First-principles data

crystal  space group  functional  result
Co7O8  I-4m2, #119  r²SCAN+U  energy of formation -1.10 eV per atom
Ba2AgRuO5  P4/mmm, #123  r²SCAN  theoretical band gap 0.43 eV